| formula | symmetry | system | method | result |
|---|---|---|---|---|
| B3S4Br | P3121 | Be on B's site | the study of a defect (r2SCAN+rVV10, against HSE06's band edges) | formation energy of the dopant with the Fermi level at midgap 1.57 eV |
| BeCN2 | P6_3cm, No. 185 | - | HSE06 | calculated band-gap energy 3.44 eV |
| CuZr2S4 | Fd-3m, No. 227 | - | r2SCAN | calculated band-gap energy 0.00 eV |
| Ta2NbC2P | P6_3/mmc, No. 194 | - | r2SCAN | formation energy from the elements -0.73 eV atom⁻¹ |